First-principles data

Compound  Space group  Case  Theory  Remark  Result  experiment
low quartz (SiO<sub>2</sub>)  -  (10-10)-oriented surface, 7.1-Å-thick slab  PBE+D3(BJ)  doubtful: it includes the strain energy of another functional's geometry  specific surface energy 2.63 J m-2  surface energy = 1.03 J/m² (quartz, single crystal, (10-10) face, fracture surface energy)
Hg2In  I4/mmm  -  PET-OMat-S (machine-learned potential)  -  formation energy -0.01 eV atom⁻¹  -
TiO2(B)  C2/m  (100) surface, 5.8 Å film  DFT (PBEsol)  doubtful: a label or description may not fit the structure that was computed  ionization potential 6.09 eV  TiO2 (anatase, I41/amd): ionisation energy = 7.3 eV (valence band maximum relative to vacuum)
Ga2 In1 Sb3 Te9  -  atomically thin sheet  RPBE  doubtful: it includes the strain energy of another functional's geometry  formation energy -0.15 eV atom⁻¹  -